Computed values

| crystal | symmetry | case | functional | remark | result | observed |
|---|---|---|---|---|---|---|
| monoclinic BiVMoO7 | P21, monoclinic | - | r2SCAN+rVV10 | - | average volume per atom 12.3 A^3/atom | - |
| monoclinic LiSb3O8 | P21/c, monoclinic | - | the study of doping limits (r2SCAN, against HSE06's band edges) | - | Fermi-level limit for hole doping, measured upward from the top of the valence band 1.59 eV; upper limit of the Fermi level under n-type doping, measured down from the CBM -1.24 eV | - |
| orthorhombic Sc3CoPt2 | Cmmm, orthorhombic | - | DFT (r2SCAN) | - | G 57 GPa; Young's modulus E 150 GPa | - |
| trigonal ScHf2N | P3m1, trigonal | - | DFT (r2SCAN) | - | bulk modulus B_0 133 GPa | - |
| HgBe4Te5 | I-4 | - | r2SCAN+rVV10 | - | G 34 GPa; Young's modulus E 86 GPa | - |
| LiAl5As4Se2 | Pmc21 | - | r2SCAN+rVV10 | - | bulk modulus B_0 61 GPa | - |
| triclinic Na15W4O20 | P-1, triclinic | - | r2SCAN+U | the magnetic order is undecided | highest magnetic moment on any atom 0.60 Bohr magnetons | - |
| Al4Si33C36 | P1 | - | r2SCANh | - | mass density 3.21 g/cc; ΔE vs. competing phases 53 meV per atom | - |
| orthorhombic HfZnAsN | Pmmn, orthorhombic | - | DFT (r2SCAN) | - | computed minimum vertical gap between the valence and conduction bands 0.70 eV | - |
| tetragonal Al2SnS4 | I4, tetragonal | - | r2SCAN+rVV10 | - | mass density 3.12 g/cc; ΔE vs. competing phases 46 meV per atom; cohesive energy per atom 4.33 eV per atom | - |
| hexagonal KNbTe2 | P63/mmc, hexagonal | elements: metals | r2SCAN+rVV10 | - | formation energy E_f of the most favorable swap defect between two different elements 4.55 eV | - |
| Al2GeSe4 | R-3m | - | the study of doping limits (r2SCAN+rVV10, against HSE06's band edges) | - | Fermi-level limit for hole doping, measured upward from the top of the valence band 0.43 eV; upper limit of the Fermi level under n-type doping, measured down from the CBM 1.15 eV; minimum of the electron and hole doping limits 0.43 eV | - |
| cubic Cs2HfW3O12 | P4332, cubic | - | DFT (r2SCAN) | - | magnetic moment 0.00 μB per atom | - |
| BaSnN2 | P212121 | - | hybrid DFT (HSE06) | - | computed band gap 2.62 eV | - |
| rhombohedral Mg2Cu3Ga | R-3m, rhombohedral | (10-14) surface | DFT (r2SCAN) | - | E_surf 1.48 J/m² | - |
| cubic yttrium monosilicide (YSi) | Fm-3m, cubic | (331) surface | r2SCAN+rVV10 | - | E_surf 0.78 J/m² | - |
| Li3OF | Pm-3m | - | DFT (r2SCAN) | - | bulk modulus B_0 74 GPa | - |
| monoclinic Cd6Si2As5Cl5 | C2, monoclinic | - | DFT (r2SCAN) | - | average volume per atom 25.6 A^3/atom | - |
| trigonal tungsten(IV) sulfide (WS2) | P31m, trigonal | - | DFT (r2SCAN) | - | electronic part of the relative permittivity at the r²SCAN level 17.66 | WS2 (3R, R3m): electronic permittivity 6.8 (along c, 77 K, derived from reflectance at 0.83 um, liquid-nitrogen temperature) |
| tetragonal TlAcW2O8 | I-4, tetragonal | - | DFT (r2SCAN) | - | magnetic moment 0.00 μB per atom | - |
| tetragonal Lu5Pd4Pt5ZnSn4 | I-4, tetragonal | - | DFT (r2SCAN) | - | heat of formation -0.97 eV per atom | - |
| Tm2V2O7 pyrochlore | - | - | hybrid DFT (HSE06) | 4f levels left out | computed band gap 2.06 eV | - |
| ZrGaAlGe | I-4m2 | - | DFT (r2SCAN) | - | average volume per atom 17.1 A^3/atom | - |
| cubic Ti8C3N4 | P4332, cubic | - | DFT (r2SCAN) | - | average volume per atom 10.5 A^3/atom | - |
| orthorhombic Zr8Ga3Ge11BiTe | Amm2, orthorhombic | - | DFT (r2SCAN) | - | heat of formation -0.63 eV per atom | - |
| orthorhombic ScZr2V3N3 | Pmm2, orthorhombic | H in an interstitial position | DFT (r2SCAN) | - | binding energy of a single interstitial H atom 0.78 eV; volume occupied by a single inserted H atom -1.0 Å^3; change in total magnetization of the cell upon insertion of one H atom -0.08 Bohr magnetons | - |
| hexagonal Zr5ZnSn3 | P63/mcm, hexagonal | - | DFT (r2SCAN) | - | heat of formation -0.64 eV per atom | - |
| cubic Li5RhPd4In6 | F-43m, cubic | (110) surface | RPBE | relaxed again to a volume 8% larger than its try's | RPBE ΔE_ads(*C) 2.44 eV | - |
| RaCd26S27 | Fm-3m | - | r2SCANh | - | average volume per atom 20.7 A^3/atom | - |
| tetragonal NaBa2Sr2SiS4 | I-4, tetragonal | neutral vacant S site, at the S-rich extreme | DFT (r2SCAN) | - | E_form 5.04 eV | - |
| Mo31SiO47N | P1 | - | r2SCAN+U | - | G 63 GPa; Young's modulus E 170 GPa | - |
| beta-sodium metagallate | - | - | r2SCAN+rVV10 | - | heat of formation -2.09 eV per atom | - |